SevenNet-l3i5 (machine-learned potential) predicts that Nb3Cu2Al4 (space group C2/m) has an E_form of -0.29 eV/atom. LDA gives Bi2Sb2Se3Te3 (space group P2/m) (remark: doubtful: it includes the strain energy of another functional's geometry) an E_form of -0.21 eV/atom. SevenNet-0 (machine-learned potential) gives Zr4CoIrPt2Cu4Al4 (space group I-42m) an E_form of -0.65 eV/atom. WC gives SrCaSn (space group F-43m) (remark: doubtful: it includes the strain energy of another functional's geometry) an E_form of -0.63 eV/atom.